r2SCAN+rVV10 gives polar orthorhombic (Pca21) Hf0.5Zr0.5O2 with Mg on 3.12% of the cation sites and compensating vacancies on 1.56% of the O sites ((111) film at +3% biaxial strain, one quasi-random Zr16Hf15MgO63 cell, single domain, axis 1 the long one and 3 along the polarization as counted from fluorite) (remark: not checked against measurements) a C11 of 222 GPa, a C22 of 360 GPa, a C33 of 367 GPa, a C23 of 104 GPa, a C13 of 50 GPa and a C12 of 72 GPa.
DFT-LDA gives Pca2₁ Hf0.5Zr0.5O2 with 6.25% Gd on cation sites and 3.12% F on anion sites (at zero stress, single quasirandom Hf15Zr15Gd2O62F2 supercell without domain walls, tensor axes: 1 long axis, 3 along P (P = 0 in fluorite)) (remark: not checked against measurements) a C11 of 398 GPa, a C22 of 393 GPa, a C33 of 377 GPa, a C23 of 136 GPa, a C13 of 130 GPa and a C12 of 165 GPa.